Simulation summary

r2SCAN meta-GGA gives a single Cl atom inserted into amorphous Ta50N32O18 (averaged over supercells, most stable site in each) (remark: a most stable site has a host atom moved to another place, and a lower one may have been missed; a learned potential made the glass) a closest host-atom distance from Cl of 2.49 Å and a Cl coordination number of 5.7. r2SCAN meta-GGA predicts that a single Cl atom inserted into amorphous Ru80P20 (averaged over cells, highest saddle of the easiest percolating path) (remark: a learned potential made the glass) has a closest host-atom distance from Cl of 2.21 Å and a Cl coordination number of 5.3.